Pb2STe (R-3m) by evGW@r2SCAN => computed smallest direct gap 0.948 eV
TiSn2 (Fddd) by r²SCAN => electronic DOS in a window of about ±0.2 eV centered on the Fermi energy 0.401 states/eV per atom, ħω_p (directional average) 4.111 eV, product of resistivity and electron mean free path, averaged over directions 18.16 10⁻¹⁶ Ω m²
Mg2HgZnTe4 (Pmm2) by r²SCAN => lattice constant a 4.527 Å, b lattice parameter 9.070 Å, c-axis length 6.395 Å, density 5.218 g/cm^3, average nearest-neighbor distance ⟨dNN⟩ 2.732 Å, average distance between Te and its 4 nearest neighbours 2.775 Å
MgIr4Zn2Ga (P4/mmm) by GGA-PBEsol => mean atomic volume 13.7 Å^3/atom
Ti3Ru4Cu (R-3m), at the lattice parameters of Ti3Ru4Al by OFR2 => electronic DOS in a window of about ±0.2 eV centered on the Fermi energy 0.699 states/eV per atom
Cu8SF6 (R-3) by r2SCAN+D4 => ΔHf -0.98 eV per atom
Y2AgO2 (I4/mmm) by MACE-MPA-0 (machine-learned potential) (remark: without LO-TO splitting) => maximum zone-center phonon frequency (no LO-TO splitting) 447 cm^-1
HfSeTe (P3m1), (0001) plane strained biaxially by +3%, remaining dimensions unchanged by r2SCAN+D3(BJ) => min. optical phonon freq. at Γ (imag. as negative) 89.64 cm^-1
Sr2Mn2SnGe (Imma) by GGA-PBEsol (remark: not the ground state) => electronic DOS in a window of about ±0.4 eV centered on the Fermi energy 0.838 states/eV per atom, spin polarization near the Fermi level -18.63 %, isotropic shear modulus μ (Hill approximation) 23.67 GPa, isotropic Young's modulus in the Voigt–Reuss–Hill (VRH) scheme 59.46 GPa, frequency of the highest optical mode at Γ in the computed cell 219.1 cm^-1, maximum atom-resolved spin moment 3.390 Bohr magnetons
YAgSe2 (P-3m1) by LDA => elastic stiffness constant C13 54.32 GPa, elastic stiffness constant C33 133.2 GPa, elastic stiffness constant C44 21.33 GPa, VRH Poisson's ratio 0.340, longitudinal sound speed in the polycrystalline material 4.144 km s⁻¹, polycrystalline transverse sound velocity 2.039 km s⁻¹
BaSrZnTeO6 (Cm) by GGA-PBEsol => mean atomic volume 13.0 Å^3/atom
Rb2CdF4 (I4/mmm) by LDA => average electron effective mass 0.48 m_e